Calculated properties

| Crystal | System | Theory | Remark | ¹⁷O quadrupole coupling constant (C_Q) [MHz] |
|---|---|---|---|---|
| underdense amorphous InGaZnO4 of density 5.24 g/cm³ | O atom (bonded to 2 In and 1 Zn; 3.18 Å from the defect) at interstitial H (charge -1; as H on metal; nearest metals Zn at 1.6 Å, Zn at 2.6 Å, Ga at 2.7 Å, Zn at 3.1 Å and In at 3.1 Å) | HSE06 on r2SCAN geometries | such values missed their lab check; a learned potential made the glass; usually not the lowest form at this charge | -5.10 |